Calculated properties

- reaction Ru(acac)2(CO)2* → Ru(acac)(CO)2* + acac* on Ru(0001) precovered with 7.5 H per nm², 1.59 nm² cell, acac: acetylacetonate: RPBE//rev-vdW-DF2 (remark: the saddle is mainly another motion than the bond's breaking; the clean surface's value is doubtful) energy of the transition state less that on the clean surface, both relative to the gas 0.25 eV
- reaction Mo(C6H6)2* + O* → Mo(cyclo[CCHCHCHCHCH])(C6H6)* + OH* on Mo(110) precovered with 9.1 O per nm², 1.75 nm² cell: RPBE//rev-vdW-DF2 (remark: the barrier may be far too high, as the path may not begin at the reactant's lowest pose; the clean surface's cell may differ in width) energy of the transition state less that on the clean surface, both relative to the gas 1.28 eV
- the reaction CO2* → CO* + O* on Rh(211) precovered with 15.0 O per nm², 1.07 nm² cell: optB88-vdW//rev-vdW-DF2 (remark: the same calculation in rev-vdW-DF2 missed its lab check on clean surfaces' barriers; the barrier may be too high, as the path starts above the reactants' lowest state; the layer rearranges into a higher form than its reference, and a lower one may exist; the search may have missed a lower arrangement of the layer; it binds differently on the clean surface) energy of the transition state less that on the clean surface, both relative to the gas 2.37 eV